| Formula | Space group | System | Theory | Remark | Result |
|---|---|---|---|---|---|
| Pt3Au2 | P-3m1 | - | r2SCAN | - | cell length a 2.794 Å; lattice parameter c 11.93 Å |
| CoI3 | R-3, No. 148 | - | GW (G0W0@r2SCAN) | - | calculated minimum vertical band gap 2.081 eV |
| Ta2NbMoS8 | Pmm2 | - | r2SCAN+D3(BJ) | - | cell length a 3.289 Å; lattice parameter b 12.23 Å; lattice parameter c 5.711 Å |
| InGa3P3As | R3m, No. 160 | antimony atom occupying an arsenic lattice site (SbAs), 1 in 4 | rev-vdW-DF2 | - | calculated occupied-unoccupied gap 0.000 eV |
| CaLaNi4Ge2 | P-6m2 | (11-20) surface, 6.1 Å film | HSEsol | doubtful: it includes the strain energy of another functional's geometry | surface energy 1.50 J m-2 |
| Nb3TiC2Sn2 | P3m1, No. 156 | neutral vacancy on the carbon sublattice (VC) (next to 6 Nb), 32-atom cell | PBEsol | - | N(E) within ~0.4 eV of E_F 0.546 states/eV per atom |
| AgBC4N4 | P-43m | Al substituting for Ag, 1 in 4 | WC | - | total magnetization of the cell 2 μB; maximum atom-resolved spin moment 0.237 μB |
| WMoGe2 | - | (11-20) film, about 10 Å thick, with Si for the outermost Ge | HSE06 | - | N(E) within ~0.2 eV of E_F 0.318 states/eV per atom |